Computed values

With HSE06 on r²SCAN geometries, we obtain for an O atom (bonded to 2 In and 1 Zn at 2.06 to 2.11 Å) in amorphous InGaZnO4 (cooled at 3 K/ps) (defect-free, quenched sample 1) (remark: such values missed their lab check; a learned potential made the glass) a quadrupole coupling C_Q of ¹⁷O of 6.07 MHz.
With HSE06 on r²SCAN geometries, we obtain for an O atom (bonded to 1 In and 2 Ga at 1.85 to 2.08 Å) in amorphous indium gallium zinc oxide with an atomic ratio of In:Ga:Zn = 4:2:3 (quenched sample no. 4, free of defects) (remark: such values missed their lab check; a learned potential made the glass) a quadrupole coupling C_Q of ¹⁷O of 6.70 MHz.
Calculations on an O atom (bonded to 2 Ga and 1 Zn; 3.30 Å from the defect) at an O vacancy holding two H (charge +2; as one H on metal and a hydroxyl; the missing O was bonded to 1 Ga and 3 Zn; nearest metals Ga at 1.7 Å, Zn at 2.1 Å, Zn at 2.2 Å, Zn at 2.7 Å and Ga at 3.0 Å) in amorphous In-Ga-Zn oxide (In:Ga:Zn = 1:3:2) with DFT-r2SCAN (remark: such values missed their lab check; a learned potential made the glass; includes a lasting rearrangement of the glass) yield a quadrupole coupling C_Q of ¹⁷O of 5.07 MHz and a field-gradient asymmetry η of 0.45.
Calculations on an O atom (bonded to 2 In and 1 Ga; 1.75 Å from the defect) at interstitial H (charge +1; as a hydroxyl; nearest metals Ga at 2.4 Å, In at 2.6 Å, In at 2.9 Å, In at 3.1 Å and In at 3.3 Å) in amorphous indium gallium zinc oxide with an atomic ratio of In:Ga:Zn = 10:1:1 with LAK on r²SCAN geometries (remark: such values missed their lab check; a learned potential made the glass; includes a lasting rearrangement of the glass; the sign means little, as η is near 1) yield a quadrupole coupling C_Q of ¹⁷O of -2.90 MHz.
Calculations on an O atom (bonded to 3 In; 3.24 Å from the defect) at an O vacancy (charge +2; the missing O was bonded to 4 In; nearest metals In at 2.2 Å, In at 2.5 Å, In at 2.9 Å, In at 3.0 Å and In at 3.6 Å) in In2O3 in the amorphous state with LAK on r²SCAN geometries (remark: such values missed their lab check; a learned potential made the glass) yield a quadrupole coupling C_Q of ¹⁷O of 5.47 MHz.
Calculations on an O atom (bonded to 1 Ga and 3 Zn at 1.93 to 2.15 Å) in a-GaZnO (Ga:Zn = 1:2) (quenched sample no. 2, free of defects) with LAK on r²SCAN geometries (remark: such values missed their lab check; a learned potential made the glass) yield a quadrupole coupling C_Q of ¹⁷O of 1.34 MHz.
With LAK on r²SCAN geometries, we obtain for an O atom (bonded to 1 Ga and 3 Zn; 3.18 Å from the defect) at an O vacancy (charge 0; the missing O was bonded to 1 Ga and 2 Zn; nearest metals Zn at 1.6 Å, Ga at 1.6 Å, Zn at 2.2 Å, Zn at 2.6 Å and Ga at 3.3 Å) in amorphous indium gallium zinc oxide with an atomic ratio of In:Ga:Zn = 1:3:6 (remark: such values missed their lab check; a learned potential made the glass) a quadrupole coupling C_Q of ¹⁷O of -1.99 MHz.
With LAK on r²SCAN geometries, we obtain for an O atom (bonded to 1 In, 1 Ga and 1 Zn; 3.50 Å from the defect) at an O vacancy holding two H (charge 0; as two H on metals; the missing O was bonded to 2 In and 2 Zn; nearest metals In at 2.2 Å, In at 2.2 Å, Zn at 2.6 Å, Zn at 3.1 Å and In at 3.7 Å) in amorphous In-Ga-Zn oxide (In:Ga:Zn = 2:1:2) (remark: such values missed their lab check; a learned potential made the glass) a quadrupole coupling C_Q of ¹⁷O of 3.80 MHz.
Calculations on an O atom (bonded to 2 In, 1 Ga and 1 Zn at 1.81 to 2.51 Å) in amorphous indium gallium zinc oxide with an atomic ratio of In:Ga:Zn = 2:2:1 (quenched sample no. 8, free of defects) with HSE06 on r²SCAN geometries (remark: such values missed their lab check; a learned potential made the glass; the sign means little, as η is near 1) yield a quadrupole coupling C_Q of ¹⁷O of -2.61 MHz.
With DFT-r2SCAN, we obtain for an O atom (neighbours Ga at 1.82 Å (which has 4 O), In at 2.19 Å (6 O), In at 2.21 Å (6 O); 2.72 Å from the defect) at an O vacancy holding one H (charge +1; as H on metal; the missing O was bonded to 2 In and 1 Zn; nearest metals In at 2.1 Å, In at 2.1 Å, Zn at 2.2 Å, In at 3.2 Å and Zn at 3.2 Å) in amorphous In-Ga-Zn oxide (In:Ga:Zn = 5:1:3) (remark: such values missed their lab check; a learned potential made the glass) a quadrupole coupling C_Q of ¹⁷O of 3.64 MHz and a field-gradient asymmetry η of 0.54.
With LAK on r²SCAN geometries, we obtain for an O atom (bonded to 2 In and 2 Zn; 3.68 Å from the defect) at interstitial H (charge -1; as a hydroxyl; nearest metals In at 2.3 Å, Zn at 2.4 Å, Zn at 2.6 Å, In at 2.7 Å and Zn at 2.7 Å) in a-InZnO (In:Zn = 1:3) (remark: such values missed their lab check; a learned potential made the glass; it may ionize in a larger cell; metals trap two of the electrons, and in HSE06 such forms are almost never as stable as charge +1; the sign means little, as η is near 1) a quadrupole coupling C_Q of ¹⁷O of 1.46 MHz.
Calculations on an O atom (bonded to 1 In and 2 Ga; 2.59 Å from the defect) at an O vacancy holding one H (charge -1; as H on metal; the missing O was bonded to 3 In and 1 Ga; nearest metals Ga at 2.0 Å, In at 2.3 Å, In at 2.3 Å, In at 2.8 Å and Zn at 3.5 Å) in amorphous indium gallium zinc oxide with an atomic ratio of In:Ga:Zn = 3:2:1 with HSE06 on r²SCAN geometries (remark: such values missed their lab check; a learned potential made the glass; it may ionize in a larger cell; metals trap two of the electrons, and in HSE06 such forms are almost never as stable as charge +1; includes a lasting rearrangement of the glass; the sign means little, as η is near 1) yield a quadrupole coupling C_Q of ¹⁷O of 4.67 MHz.
Calculations on an O atom (bonded to 4 In at 2.07 to 2.38 Å) in amorphous indium gallium zinc oxide with an atomic ratio of In:Ga:Zn = 4:1:1 (quenched sample no. 4, free of defects) with DFT-r2SCAN (remark: such values missed their lab check; a learned potential made the glass) yield a quadrupole coupling C_Q of ¹⁷O of -2.91 MHz and a field-gradient asymmetry η of 0.55.
With LAK on r²SCAN geometries, we obtain for an O atom (bonded to 3 Ga; 3.92 Å from the defect) at interstitial H (charge -1; as H on metal; nearest metals Ga at 1.6 Å, Ga at 1.7 Å, Ga at 2.5 Å, Ga at 2.6 Å and Ga at 3.2 Å) in Ga2O3 in the amorphous state (remark: such values missed their lab check; a learned potential made the glass; usually not the lowest form at this charge) a quadrupole coupling C_Q of ¹⁷O of 5.44 MHz.
With DFT-r2SCAN, we obtain for an O atom (bonded to 2 In, 1 Ga and 1 Zn at 1.87 to 2.54 Å) in amorphous indium gallium zinc oxide with an atomic ratio of In:Ga:Zn = 2:1:1 (quenched sample no. 3, free of defects) (remark: such values missed their lab check; a learned potential made the glass) a quadrupole coupling C_Q of ¹⁷O of 3.41 MHz and a field-gradient asymmetry η of 0.71.
Calculations on an O atom (bonded to 3 Ga; 2.78 Å from the defect) at an O vacancy holding two H (charge +2; as one H on metal and a hydroxyl; the missing O was bonded to 4 Ga; nearest metals Ga at 1.8 Å, Ga at 2.0 Å, Ga at 2.2 Å, Ga at 2.2 Å and Ga at 3.3 Å) in amorphous In-Ga oxide (In:Ga = 1:2) with DFT-r2SCAN (remark: such values missed their lab check; a learned potential made the glass) yield a quadrupole coupling C_Q of ¹⁷O of 6.26 MHz and a field-gradient asymmetry η of 0.45.
With HSE06 on r²SCAN geometries, we obtain for an O atom (bonded to 1 In and 3 Zn; 2.44 Å from the defect) at interstitial H (charge -1; as H on metal; nearest metals Zn at 1.7 Å, In at 1.8 Å, Zn at 2.7 Å, Zn at 2.8 Å and Zn at 2.8 Å) in a-InZnO (In:Zn = 1:1) (remark: such values missed their lab check; a learned potential made the glass; usually not the lowest form at this charge) a quadrupole coupling C_Q of ¹⁷O of -3.42 MHz.
With HSE06 on r²SCAN geometries, we obtain for an O atom (bonded to 2 In and 1 Ga at 1.82 to 2.10 Å) in amorphous indium gallium zinc oxide with an atomic ratio of In:Ga:Zn = 3:1:2 (quenched sample no. 2, free of defects) (remark: such values missed their lab check; a learned potential made the glass) a quadrupole coupling C_Q of ¹⁷O of 4.92 MHz.
Calculations on an O atom (bonded to 2 Ga and 1 Zn at 1.81 to 2.16 Å) in a-GaZnO (Ga:Zn = 1:1) (quenched sample no. 1, free of defects) with DFT-r2SCAN (remark: such values missed their lab check; a learned potential made the glass) yield a quadrupole coupling C_Q of ¹⁷O of 4.68 MHz and a field-gradient asymmetry η of 0.61.
Calculations on an O atom (bonded to 1 In, 1 Ga and 2 Zn; 2.86 Å from the defect) at an O vacancy (charge 0; the missing O was bonded to 1 In, 1 Ga and 1 Zn; nearest metals In at 1.1 Å, Zn at 1.8 Å, Ga at 2.9 Å, Zn at 3.1 Å and Zn at 3.3 Å) in amorphous indium gallium zinc oxide with an atomic ratio of In:Ga:Zn = 1:1:4 with HSE06 on r²SCAN geometries (remark: such values missed their lab check; a learned potential made the glass) yield a quadrupole coupling C_Q of ¹⁷O of -3.25 MHz.
With r²SCAN with semicore states, we obtain for an O atom (bonded to 1 In and 3 Zn at 1.88 to 2.26 Å) in amorphous indium gallium zinc oxide with an atomic ratio of In:Ga:Zn = 5:1:6 (quenched sample no. 1, free of defects) (remark: such values missed their lab check; a learned potential made the glass) a quadrupole coupling C_Q of ¹⁷O of -2.28 MHz.
With DFT-r2SCAN, we obtain for an O atom (bonded to 1 Ga and 2 Zn; 2.64 Å from the defect) at an O vacancy holding two H (charge 0; as two H on metals; the missing O was bonded to 3 In and 1 Zn; nearest metals In at 2.1 Å, Zn at 2.3 Å, In at 2.5 Å, In at 2.6 Å and Zn at 3.4 Å) in amorphous In-Ga-Zn oxide (In:Ga:Zn = 1:1:2) (remark: such values missed their lab check; a learned potential made the glass; includes a lasting rearrangement of the glass; the sign means little, as η is near 1) a quadrupole coupling C_Q of ¹⁷O of -3.08 MHz and a field-gradient asymmetry η of 0.99.
Calculations on an O atom (bonded to 2 In and 2 Ga; 3.55 Å from the defect) at interstitial H (charge +1; as a hydroxyl; nearest metals In at 2.6 Å, In at 2.7 Å, Ga at 2.8 Å, In at 2.8 Å and Ga at 2.9 Å) in a-InGaO (In:Ga = 1:1) with DFT-r2SCAN (remark: such values missed their lab check; a learned potential made the glass) yield a quadrupole coupling C_Q of ¹⁷O of 3.02 MHz and a field-gradient asymmetry η of 0.89.